Computed values

ωB97X-D3(BJ) predicts that gaseous Y(EtCp)3⁺ (doublet, cation of: tris(ethylcyclopentadienyl)yttrium) has a shortest Y-C distance (center to ligand) of 2.573 Å, a longest Y-C distance (center to ligand) of 2.840 Å, a smallest EtCp-Y-EtCp angle of 117 degrees and a largest EtCp-Y-EtCp angle of 126 degrees.
PBE0-D3(BJ) gives gaseous YCp2(NCO) a shortest Y-C distance (centre to ligand) of 2.615 Å, a longest Y-C distance (centre to ligand) of 2.627 Å, a Y-N distance (centre to ligand) of 2.186 Å, an intrinsic atomic orbital charge on the central Y of 1.32 e and a Bader charge on the central Y of 2.03 e.